Computed values

According to PBEsol, Ti<sub>4</sub>O (space group Pm-3m, #221) (using the Zr<sub>4</sub>O cell parameters) has a dimensionless electron–phonon coupling λ<sub>el</sub>-ph of 0.740 and an electron MFP at 300 K of 1.580 nm.

At the PBEsol level, BaNi<sub>2</sub>As<sub>2</sub> (space group C2/m, #12) shows a dimensionless electron–phonon coupling λ<sub>el</sub>-ph of 0.574 and an electron MFP at 300 K of 3.218 nm.

According to PBEsol, ZrNbMoCu (space group F-43m, #216) (using the ZrNbMoIr cell parameters) has a dimensionless electron–phonon coupling λ<sub>el</sub>-ph of 0.563 and an electron MFP at 300 K of 3.562 nm.

At the PBEsol level, W<sub>3</sub>TiC<sub>4</sub> (space group Cmm2, #35) shows a dimensionless electron–phonon coupling λ<sub>el</sub>-ph of 0.582 and an electron MFP at 300 K of 3.249 nm.

At the PBEsol level, Ca<sub>2</sub>Pd<sub>2</sub>In (space group Immm, #71) (using the Ca<sub>2</sub>Pd<sub>2</sub>Ag cell parameters) shows a dimensionless electron–phonon coupling λ<sub>el</sub>-ph of 0.277 and an electron MFP at 300 K of 10.72 nm.

According to r²SCAN, Ag<sub>3</sub>Al (space group Pmm2, #25) has a dimensionless electron–phonon coupling λ<sub>el</sub>-ph of 0.318 and an electron MFP at 300 K of 17.67 nm.

According to PBEsol, CoCuAl2 (space group Cmme) (on the lattice of IrCuAl2) (remark: doubtful) has a dimensionless electron–phonon coupling λ<sub>el</sub>-ph of 0.124 and an electron MFP at 300 K of 56.33 nm.

According to r²SCAN, L12 NiAu3 (space group Pm-3m) has a dimensionless electron–phonon coupling λ<sub>el</sub>-ph of 0.167 and an electron MFP at 300 K of 17.89 nm.

According to r²SCAN, NbTiC<sub>2</sub> (space group Pmmn, #59) (using the ZrTiC<sub>2</sub> cell parameters) has a dimensionless electron–phonon coupling λ<sub>el</sub>-ph of 0.849 and an electron MFP at 300 K of 3.067 nm.

According to r²SCAN, TiW2NbC2 (space group Pm) has a dimensionless electron–phonon coupling λ<sub>el</sub>-ph of 0.365 and an electron MFP at 300 K of 7.409 nm.

At the PBEsol level, V<sub>6</sub>PtCd (space group Pm-3, #200) (remark: doubtful) shows a dimensionless electron–phonon coupling λ<sub>el</sub>-ph of 0.754 and an electron MFP at 300 K of 1.322 nm.

According to r²SCAN, NbTa2Mo (space group Fm-3m) (remark: doubtful: two programs disagree under PBEsol) has a dimensionless electron–phonon coupling λ<sub>el</sub>-ph of 0.740.

At the PBEsol level, Zr<sub>4</sub>C<sub>3</sub>N (space group Pm-3m, #221) (using the Ti<sub>4</sub>C<sub>3</sub>N cell parameters) shows a dimensionless electron–phonon coupling λ<sub>el</sub>-ph of 0.262 and an electron MFP at 300 K of 23.36 nm.

According to r²SCAN, MgScCuZn (space group F-43m, #216) has a dimensionless electron–phonon coupling λ<sub>el</sub>-ph of 0.353 and an electron MFP at 300 K of 8.419 nm.

According to r²SCAN, NiSi<sub>2</sub> (space group Fm-3m, #225) has a dimensionless electron–phonon coupling λ<sub>el</sub>-ph of 0.276 and an electron MFP at 300 K of 13.91 nm.

According to r²SCAN, TaHfV<sub>2</sub>N<sub>4</sub> (space group Pmm2, #25) (using the TaNbV<sub>2</sub>N<sub>4</sub> cell parameters) has a dimensionless electron–phonon coupling λ<sub>el</sub>-ph of 0.384 and an electron MFP at 300 K of 3.475 nm.

At the r²SCAN level, TaMo3CN (space group Cm) shows a dimensionless electron–phonon coupling λ<sub>el</sub>-ph of 0.680 and an electron MFP at 300 K of 3.438 nm.

According to r²SCAN, IrPt<sub>3</sub> (space group Pm-3m, #221) has a dimensionless electron–phonon coupling λ<sub>el</sub>-ph of 0.506 and an electron MFP at 300 K of 5.393 nm.

At the r²SCAN level, Ca<sub>2</sub>AuCu<sub>3</sub> (space group Cm, #8) shows a dimensionless electron–phonon coupling λ<sub>el</sub>-ph of 0.210 and an electron MFP at 300 K of 16.02 nm.

At the PBEsol level, Zr<sub>3</sub>MoIn<sub>2</sub>C<sub>2</sub> (space group P3m1, #156) (remark: doubtful) shows a dimensionless electron–phonon coupling λ<sub>el</sub>-ph of 0.177.

At the r²SCAN level, WVSiGe (space group Pmm2, #25) (using the WTiSiGe cell parameters) shows a dimensionless electron–phonon coupling λ<sub>el</sub>-ph of 0.567 and an electron MFP at 300 K of 3.570 nm.

At the r²SCAN level, Ta2WMoAs4 (space group Amm2) shows a dimensionless electron–phonon coupling λ<sub>el</sub>-ph of 0.225 and an electron MFP at 300 K of 9.141 nm.

According to r²SCAN, Mo<sub>2</sub>PtNi (space group Pmm2, #25) has a dimensionless electron–phonon coupling λ<sub>el</sub>-ph of 0.397 and an electron MFP at 300 K of 5.059 nm.

According to r²SCAN, RuO2 (space group P42/mnm) (+1.12% shear strain between [100] and [001]) has a dimensionless electron–phonon coupling λ<sub>el</sub>-ph of 0.624 and an electron MFP at 300 K of 5.464 nm.

According to r²SCAN, Nb<sub>2</sub>Mo<sub>2</sub>CN<sub>3</sub> (space group Pm, #6) has a dimensionless electron–phonon coupling λ<sub>el</sub>-ph of 0.229 and an electron MFP at 300 K of 11.64 nm.

According to PBEsol, ScZrRu<sub>2</sub> (space group Fm-3m, #225) has a dimensionless electron–phonon coupling λ<sub>el</sub>-ph of 0.128 and an electron MFP at 300 K of 28.90 nm.

According to r²SCAN, Pt<sub>2</sub>Te<sub>2</sub>SeS (space group Pm, #6) (remark: doubtful) has a dimensionless electron–phonon coupling λ<sub>el</sub>-ph of 0.230 and an electron MFP at 300 K of 9.688 nm.

At the PBEsol level, Cu3Au-type HfPt<sub>3</sub> shows a dimensionless electron–phonon coupling λ<sub>el</sub>-ph of 0.031 and an electron MFP at 300 K of 124.9 nm.

According to PBEsol, MAX-phase Ti<sub>2</sub>CGe (ε<sub>biax</sub> = +1% in the (10-10) plane) has a dimensionless electron–phonon coupling λ<sub>el</sub>-ph of 0.314 and an electron MFP at 300 K of 8.388 nm.

At the r²SCAN level, Mg6Ga2N (space group Fm-3m) shows a dimensionless electron–phonon coupling λ<sub>el</sub>-ph of 0.453 and an electron MFP at 300 K of 8.247 nm.

At the r²SCAN level, Zr<sub>2</sub>VN<sub>3</sub> (space group Amm2, #38) shows a dimensionless electron–phonon coupling λ<sub>el</sub>-ph of 0.777 and an electron MFP at 300 K of 2.518 nm.

According to r²SCAN, VW2C2N (space group Amm2) (remark: doubtful) has a dimensionless electron–phonon coupling λ<sub>el</sub>-ph of 0.095 and an electron MFP at 300 K of 29.30 nm.